Calculated properties

Formula & Space group & Method & Result \\
\hline
TlNi3O6 & C2/m & r2SCAN+U & minimum Ni–O interatomic distance 1.86 angstrom; minimum Tl–O interatomic distance 2.15 angstrom \\
Br2 Ca3 Cl6 Mg1 & C2/m, No. 12 & r2SCAN+rVV10 & minimum Mg–Cl interatomic distance 2.48 angstrom; minimum Ca–Cl interatomic distance 2.72 angstrom; minimum Ca–Br interatomic distance 2.84 angstrom \\
ordered InI0.25Cl0.75 & Cmmm, No. 65 & r2SCAN+rVV10 & minimum In–Cl interatomic distance 3.10 angstrom; minimum In–I interatomic distance 3.37 angstrom \\
Ge1 Pt1 Te1 & Pca2_1, No. 29 & r2SCAN & minimum Pt–Ge interatomic distance 2.51 angstrom; minimum Ge–Te interatomic distance 2.67 angstrom \\
iridium boride Ir2B3 & C2/m, No. 12 & r2SCAN & B–B nearest-neighbor distance 1.82 angstrom; minimum Ir–B interatomic distance 2.13 angstrom \\
As1 La4 S2 Sn1 & P2/m, No. 10 & r2SCAN+rVV10 & minimum La–S interatomic distance 3.00 angstrom; minimum La–As interatomic distance 3.07 angstrom; minimum La–Sn interatomic distance 3.13 angstrom \\
Y4CP & C2/c & r2SCAN+rVV10 & minimum Y–C interatomic distance 2.46 angstrom; minimum Y–P interatomic distance 2.71 angstrom \\
body-centered tetragonal elemental tin & I4/mmm, No. 139 & r2SCAN & Sn–Sn nearest-neighbor distance 3.31 angstrom \\